First-principles data

the reaction Ir(EtCp)(chd)* → Ir(EtCp)* + chd* on Ir(111) precovered with 5.6 CO per nm², 1.61 nm² cell, chd: 1,3-cyclohexadiene
functional: rev-vdW-DF2
remark: the barrier may be too high, as the path starts above the reactants' lowest state; DFT didn't follow the whole path
dTS(Ir-C), breaking bond: 2.12 Å
modulus of the imaginary harmonic frequency of the transition structure on a rigid slab: 109 cm^-1
transition-state net Bader charge of the adsorbate: 0.87 e
ΔE_ZPE‡ for the forward reaction: -0.02 eV